Simulation summary

Calculations on a substitutional Hg impurity at the Ag site in BeAg2SnTe4 [I-42m, #121] (1 in 8) with DFT (PBEsol) (remark: doubtful: the average over energy may be far from the value at the Fermi level itself, and can even change the other way) yield a DOS within ~0.4 eV of EF of 0.257 states/eV per atom.

Calculations on Ge substituting for Al in L12 TiAl3 [Pm-3m] (1 in 24) with MS-PBEl yield a DOS within ~0.4 eV of EF of 0.534 states/eV per atom.

With DFT (r2SCAN), we obtain for the neutral Ni vacancy in NiAl12 [Im-3, #204] (52-atom cell) a DOS within ~0.4 eV of EF of 0.372 states/eV per atom.

Calculations on the neutral N vacancy in ordered Sc1.5Al0.5N [P6_3/mmc, #194] (48-atom cell) with hybrid DFT (HSE06) yield a DOS within ~0.4 eV of EF of 0.296 states/eV per atom.

Calculations on a neutral Cu-on-Sc antisite in CaSc2Cu9 [C2/m, #12] (36-atom cell) with hybrid DFT (HSE06) (remark: doubtful: the k-mesh, or the interpolation on it, may be too coarse) yield a DOS within ~0.4 eV of EF of 0.425 states/eV per atom.

Calculations on Cd substituting for Mg (next to 1 Mg, 3 Ru and 12 Zn) in Mg3RuZn8 [P3m1] (1 in 9) with SOGGA yield a DOS within ~0.4 eV of EF of 0.248 states/eV per atom.

With DFT-LDA, we obtain for MoSn4S10 [C2/m, #12] a DOS within ~0.4 eV of EF of 0.351 states/eV per atom, a spin polarisation of the electronic states near the Fermi level of 9.98 % and a highest spin moment of any atom of 0.660 μ_B.

With r²SCAN+SOC, we obtain for a neutral Sr-on-Ca antisite (next to 4 Ba, 6 Ca and 2 Sr) in Ba3Sr3Ca8 [P-1, #2] (28-atom cell) a DOS within ~0.4 eV of EF of 1.266 states/eV per atom.

Calculations on Pt5Cu7 [C2/m, #12] with DFT (PBEsol) yield a DOS within ~0.4 eV of EF of 0.688 states/eV per atom, a Hill-averaged shear modulus GH of 64.13 GPa, an E_VRH of 174.9 GPa, a VRH Poisson's ratio of 0.364, a longitudinal wave speed cL in a polycrystal of 4.459 km s⁻¹ and an aggregate shear-wave velocity VS of 2.063 km s⁻¹.

Calculations on Co substituting for Ni in Mn3Ni [Fmmm] (1 in 8) with DFT (r2SCAN) (remark: doubtful) yield a DOS within ~0.4 eV of EF of 0.615 states/eV per atom, a spin polarisation of the electronic states near the Fermi level of -39.23 %, a net μ_spin per cell of 30.31 μ_B and a highest spin moment of any atom of 3.805 μ_B.

With r²SCAN+rVV10, we obtain for Ti2Fe3Ge2 [R3m, #160] a DOS within ~0.4 eV of EF of 0.565 states/eV per atom, a spin polarisation of the electronic states near the Fermi level of -45.22 % and a highest spin moment of any atom of 1.582 μ_B.

With DFT (PBEsol), we obtain for a substitutional Cd impurity at the Au site (site 1 of 2) in Au4Ag3Bi [Pmma, #51] (1 in 16) a DOS within ~0.4 eV of EF of 0.280 states/eV per atom.

Calculations on a substitutional Sr impurity at the Ba site in Ba4Ca5 [I4/mmm, #139] (1 in 12) with hybrid DFT (HSE06) yield a DOS within ~0.4 eV of EF of 1.188 states/eV per atom.

With DFT (r2SCAN), we obtain for the neutral Ag vacancy (12-fold site) in Ag6Sn5 [C2/m, #12] (33-atom cell) a DOS within ~0.4 eV of EF of 0.348 states/eV per atom.

With hybrid DFT (HSE06), we obtain for a substitutional Ge impurity at the C site in α-Ta2C (1 in 9) a DOS within ~0.4 eV of EF of 0.221 states/eV per atom.

Calculations on the neutral Pd vacancy (site 3 of 5) in NbPd14Zn [P4/mmm, #123] (32-atom cell) with DFT (PBEsol) yield a DOS within ~0.4 eV of EF of 1.029 states/eV per atom.